First-principles data

We ran PBE on ZrSiO4 in C2 and found that its density is 2.138 g/cm³, its mean distance to the nearest neighbour is 1.716 Å, its lattice constant a is 5.877 Å, its lattice constant b is 10.18 Å, its lattice constant c is 9.518 Å and its β of the conventional cell is 90.00 °. When ZrSiO4 (zircon, I41/amd) is measured, the density is 4670 kg/m³.

When C4Cd2GaInSc2 in I-42m is calculated with PBE, the density is 5.482 g/cm³, the mean distance to the nearest neighbour is 2.346 Å, the lattice constant a is 5.436 Å, the lattice constant c is 11.22 Å, the mean distance from In to its 8 nearest neighbours is 2.619 Å and the mean distance from Ga to its 8 nearest neighbours is 2.499 Å.

We ran PBEsol on Si3GeN4O2 in P1 and found that its density is 3.280 g/cm³, its mean distance to the nearest neighbour is 1.683 Å, its lattice constant a is 4.926 Å, its lattice constant b is 5.299 Å, its lattice constant c is 5.311 Å and its mean distance from Si to its 4 nearest neighbours is 1.707 Å.

We ran r2SCAN on Rb2KAsCl5F in I4mm and found that its density is 2.723 g/cm³, its mean distance to the nearest neighbour is 2.597 Å, its lattice constant a is 7.677 Å, its lattice constant c is 9.960 Å, its mean distance from F to its nearest neighbour is 1.911 Å and its mean distance from Cl to its nearest neighbour is 2.518 Å.

When Al3Ga5N8 in I-4m2 is calculated with PBEsol, the density is 5.093 g/cm³, the mean distance to the nearest neighbour is 1.910 Å, the lattice constant a is 6.302 Å, the lattice constant c is 8.894 Å, the mean distance from Ga to its 4 nearest neighbours is 1.947 Å and the mean distance from Al to its 4 nearest neighbours is 1.898 Å.

We ran PBE on HfO12Pb4SnZr2 in I4mm and found that its density is 8.502 g/cm³, its mean distance to the nearest neighbour is 2.159 Å, its lattice constant a is 5.885 Å, its lattice constant c is 16.92 Å, its mean distance from Sn to its 6 nearest neighbours is 2.095 Å and its mean distance from Hf to its 6 nearest neighbours is 2.096 Å.

When InMo7 in Im-3m is calculated with PBE, the density is 10.00 g/cm³, the mean distance to the nearest neighbour is 2.768 Å, the lattice constant a is 6.392 Å, the mean distance from Mo to its 8 nearest neighbours is 2.768 Å and the mean distance from In to its 8 nearest neighbours is 2.768 Å.

When Li4SnO4 in P-1 is calculated with PBE, the density is 3.394 g/cm³, the mean distance to the nearest neighbour is 1.975 Å and the mean distance from Sn to its 4 nearest neighbours is 2.016 Å.

We ran PBE on Be5O6Zn in P31m and found that its density is 3.676 g/cm³, its mean distance to the nearest neighbour is 1.680 Å, its lattice constant a is 4.871 Å, its lattice constant c is 4.539 Å, its mean distance from Be to its 4 nearest neighbours is 1.675 Å and its mean distance from Zn to its 4 nearest neighbours is 1.966 Å.

We ran LDA on Ge2Pb2S3Te3 in Cm and found that its density is 6.895 g/cm³, its mean distance to the nearest neighbour is 2.612 Å, its lattice constant a is 19.66 Å, its lattice constant b is 3.733 Å, its lattice constant c is 6.957 Å and its β of the conventional cell is 101.5 °.

When Ge2HfN4O2Si in P1 is calculated with PBE, the density is 4.788 g/cm³, the mean distance to the nearest neighbour is 1.777 Å, the lattice constant a is 5.235 Å, the lattice constant b is 5.736 Å, the lattice constant c is 5.744 Å and the mean distance from Si to its 4 nearest neighbours is 1.723 Å.

We ran PBEsol on Al2As5In4P in Cm and found that its density is 4.922 g/cm³, its mean distance to the nearest neighbour is 2.524 Å, its lattice constant a is 18.22 Å, its lattice constant b is 4.186 Å, its lattice constant c is 8.352 Å and its β of the conventional cell is 103.3 °.

When CdHgTe2 in P-4m2 is calculated with PBEsol, the density is 6.895 g/cm³, the mean distance to the nearest neighbour is 2.807 Å, the mean distance from Cd to its 4 nearest neighbours is 2.803 Å and the mean distance from Hg to its 4 nearest neighbours is 2.819 Å.

When PtS4Zr in Imma is calculated with PBE, the density is 5.248 g/cm³, the mean distance to the nearest neighbour is 2.458 Å, the lattice constant a is 7.322 Å, the lattice constant b is 7.388 Å, the lattice constant c is 9.699 Å and the mean distance from Pt to its 6 nearest neighbours is 2.434 Å.

When BiGa2O6Y in R3 is calculated with PBE, the density is 7.308 g/cm³, the mean distance to the nearest neighbour is 2.043 Å, the lattice constant a is 5.519 Å, the lattice constant c is 13.78 Å, the mean distance from Bi to its 6 nearest neighbours is 2.397 Å and the mean distance from Y to its 6 nearest neighbours is 2.325 Å.

When Hf3La4O14Ti in R-3m is calculated with PBEsol, the density is 7.584 g/cm³, the mean distance to the nearest neighbour is 2.107 Å, the lattice constant a is 7.498 Å, the lattice constant c is 18.39 Å, the mean distance from Hf to its 6 nearest neighbours is 2.076 Å and the mean distance from Ti to its 6 nearest neighbours is 1.988 Å.